First-principles data

| compound | symmetry | system | functional | remark | relative energy E_rel (reference: I212121 ordering) [meV/atom] |
|---|---|---|---|---|---|
| AgAlSTe | Cc, #9 | P1 ordering, 67% unlike pairs | PBEsol+D3(BJ) | doubtful: it includes the strain energy of another functional's geometry | -9.103 |
| AgGaSO | P1, #1 | P1 ordering, 55% unlike pairs | SevenNet-0 (machine-learned potential) | doubtful: a label or description may not fit the structure that was computed | -1.069 |